First-principles data

Q: What does MS2 give for MoPt2-type VPt2 (space group Immm)?
A: The μ_spin(V) is 0.93 μ_B.